[r2SCAN+rVV10] (101) surface of α-cristobalite SiO2 with 4.9 Q³ silanols/nm², loss peak (mostly the O-H stretch of weakly hydrogen-bonded OH bonded to Si; the lower in wavenumber of 2 such) in the infrared difference spectrum (after less before, reacting groups only, field normal to the surface, 20 cm-1 line width) of the step La-O-H* + HfCl4 → La-O-HfCl3* + HCl (earlier: LaCp3 binds at O-H and loses Cp as CpH, then H2O replaces the grafted group's Cp with OH, releasing CpH (twice)), lateral cell size 1.6 nm² (remark: not checked against measurements; other bonds also changed, which the equation doesn't show; the product may have lower forms): lost infrared intensity, normalised to one cell and quoted for a single line of matching height = 19 km/mol